First-principles data

| Compound | Symmetry | Theory | Alloy formation energy referenced to the Fm-3m phases of rhodium and silver [meV atom⁻¹] |
|---|---|---|---|
| Ag3Rh | Pm-3m | PET-OMat-S (machine-learned potential) | 207.1 |